Simulation summary

ordered Zr2PSe1.5S0.5 (space group Pm), -1.5% uniaxial strain parallel to [100] by rVV10 -> lowest Γ-point phonon frequency excluding acoustic modes (imaginary reported as negative) 86.04 cm-1